First-principles data

MgZnSSe in P3m1, -1.5% biaxial strain in the (0001) plane | HSE06@PBE | theoretical lowest direct band-gap energy E_dir 2.616 eV
Hg5S4Te in I-4m2 | PET-MAD-S 1.6 (machine-learned potential) | lowest zone-center optical phonon frequency (negative if imaginary) 18.47 cm^-1
Fe2CoPtB2 in No. 42 | DFT-LDA | formation energy from the elements -0.2 eV/atom
In2GaAl2P5 in No. 160 | PET-OMat-S (machine-learned potential) | formation energy from the elements -0.4 eV/atom
Pb6SnSe7 in No. 148 | rSCAN (remark: doubtful) | mh* (harmonic average over directions) 0.096 m_e
Ta3NbO10 in No. 6 | GGA-PBEsol | electron band mass 0.57 m_e
ScMn2Sb2 in No. 164, +2.4% (0001) biaxial strain | GGA-PBEsol | cell parameter a 4.362 Å | c-axis length 6.546 Å | ρ 6.131 g/cm³ | average nearest-neighbour interatomic distance 2.670 Å | shortest Sc–neighbor distance in the first coordination shell 2.969 Å | longest center-to-vertex distance in the Sc coordination polyhedron 2.969 Å
AgCu4NiSn2 in No. 38 | MACE-MPA-0 (machine-learned potential) | volume per atom 15 Å³ per atom
B2AsSb in No. 156, -0.8% (0001) biaxial strain | PW91 | lowest zone-center optical phonon frequency (negative if imaginary) 107.2 cm^-1
AlBP2 in P-4m2 | GGA-PBE (remark: doubtful) | static relative permittivity 11
HfTi3O8 in Cm, +3.6% biaxial strain in the (001) plane | GGA-PBEsol | longest center-to-vertex distance in the O coordination polyhedron 2.558 Å | strain perpendicular to the (001) plane -3.075 %
InGa2Al3As6 in Cm, -1.5% biaxial strain in the (001) plane | PET-OMat-S+D3(BJ) (machine-learned potential) | energy difference ΔE with respect to the unstrained lattice 4.880 meV/atom | direction-averaged in-plane stress σip (positive for tension) -2.272 GPa
Si2GeSn in R3m, +1.6% uniaxial strain along [1-100] | r2SCAN meta-GGA (remark: doubtful: differences from other cells or methods may come from unequal k-meshes, smearings or other settings; without LO-TO splitting) | top zone-centre optical mode 387 cm^-1
CsMn2P2 in No. 139 | PET-OMat-S (machine-learned potential) (remark: without LO-TO splitting) | top zone-centre optical mode 365 cm^-1
CaZnO2 in No. 156 | BLYP | Voigt–Reuss–Hill shear modulus 24.86 GPa | aggregate Young's modulus Y (VRH) 67.94 GPa | elastic stiffness coefficient c11 121.0 GPa | elastic stiffness coefficient c12 66.82 GPa | elastic stiffness coefficient c13 67.67 GPa
KBiTi2O6 in No. 38 | GGA-PBE | volume per atom 13 Å³ per atom